DFT results

r²SCAN predicts that cubic rhodium silicide (RhSi) [P2$_1$3] (B20 structure, uniaxial tension along [110]) has a relative change in volume ΔV/V$_0$ under 1% tensile strain of 0.4 %, a relative change in volume ΔV/V$_0$ under 2.5% tensile strain of 0.9 %, a relative change in volume ΔV/V$_0$ under 5% tensile strain of 1.9 %, a relative change in volume ΔV/V$_0$ under 7.5% tensile strain of 2.9 %, a relative change in volume ΔV/V$_0$ under 10% tensile strain of 3.9 % and a relative change in volume ΔV/V$_0$ under 10.8% tensile strain of 4.2 %.